Compound & Space group & Theory & Result \\
\hline
Sr2AuO2I & R-3m & r2SCAN50 & theoretical electronic band gap 6.0 eV \\
TiPt₂Se₄Te₂ & P3̄m1 & optB88-vdW & DOS near EF (about ±0.2 eV) 0.436 states/eV per atom; electron spin polarization in an energy window around EF 26.55 %; largest on-site spin moment 0.168 μ_B \\